{"formula": "interstitial H near the interface of orthorhombic HfO2(100) on amorphous SiO2", "case": "0.9 Å into the amorphous SiO2 from interface 1, bonded to 1 O at charge +1, bonded to 1 Si at charge -1", "xc": "HSE06", "remark": "one site in one model; the H stays a proton, with its electrons on the stack's own atoms; this method missed its lab check", "Fermi-contact term A_iso for Hf-177, atom of highest spin density, q = 0 [MHz]": 152.8}
{"formula": "O vacancy close to the o-HfO2(100)/a-Al2O3 heterointerface", "case": "5.9 Å into the orthorhombic HfO2 from interface 1, at a site bonded to 3 Hf", "xc": "HSE06", "remark": "one site in one model; this method missed its lab check", "Fermi-contact term A_iso for Hf-177, atom of highest spin density, q = -1 [MHz]": -21.9}